Computed values

Crystal, Space group, Theory, Undoped conductivity over relaxation time (900 K) [×10¹⁸ per Ω m s]
Ca5As3F, I4/mcm, HSE06 with spin–orbit coupling, 0.00067